DFT results

At the DFT (r2SCAN) level, monoclinic ordered FrKBr0.5Cl1.5 (No. 6) shows a mean distance from Cl to its 6 nearest neighbours of 3.389 Å and a mean distance from Br to its 6 nearest neighbours of 3.463 Å.